Calculated properties

| formula | symmetry | system | method | remark | result |
|---|---|---|---|---|---|
| SiC | P63mc | substitutional B on the Si site at the (3,1) single Shockley stacking fault on the (0001) plane, 4H polytype, Zhdanov numbers counted towards the Si face, charge -1 | HSE06 on r²SCAN geometries (VASP) | not checked against measurements; uncertain by about 0.005 eV from the potential step across the fault | segregation energy (on the site nearest the fault plane, negative if bound, from the bulk's hexagonal site, from the side of the polar fault on which the guest's energy is lower) -0.012 eV; segregation energy (on the lowest site near the fault, negative if bound, from the bulk's hexagonal site, from the side of the polar fault on which the guest's energy is lower) -0.056 eV |
| Ru | P63/mmc | substitutional V solute on the Ru site at the (0001) deformation fault (I2) | PBEsol on r²SCAN geometries | not checked against measurements; the reference site may not be converged | E_seg at the site nearest the fault plane, negative for binding -0.041 eV |